DFT results

B1 H2 Pd4 [Cmmm] by r²SCAN -> formation energy -0.2 eV per atom
MgRh2TiO6 [R3] by r²SCAN+U -> volume per atom 10 Å^3/atom
Cu1 Sn1 Ti1 [P6₃mc] by r²SCAN+rVV10 -> shear modulus G 58 GPa, E 147 GPa
stolzite (PbWO₄), (112) slab by r²SCAN -> surface formation energy 0.4 J/m2
MoCrC2 [P-6m2] by r²SCAN -> total magnetic moment per atom 0.0 μB/atom
Al1 Sb1 [F-43m] by HSE -> calculated bandgap 1.8 eV; vs expt.: band gap = 1.6 eV (300 K)
ScZrN [P-6m2] by r²SCAN+rVV10, for the best-conducting or the mean polarisation (remark: above a zero of ε1 at 0.35 eV that is too damped to count) -> lowest plasmon energy for the most conductive or the average polarisation 14.04 eV
As2 Mg5 Sb2 Zn1 [P3m1] by r²SCAN -> total magnetic moment per atom 0.0 μB/atom
Co1 Ni3 Si8 [Pm-3m] by r²SCAN -> total magnetic moment per atom 0.0 μB/atom
Cs2 Ge1 Hg1 [Cmcm], (100) slab by r²SCAN -> IP 1.3 eV
Ag2 O3 Pd1 [C2/m] by r²SCAN's bands fitted to HSE06's (with spin-orbit coupling) -> bandgap of the input band structure (HSE06 with SOC) 1.16 eV
As4 In2 Mg1 Sn1 [I-42m] by r²SCAN+rVV10 -> shear modulus G 26 GPa, E 69 GPa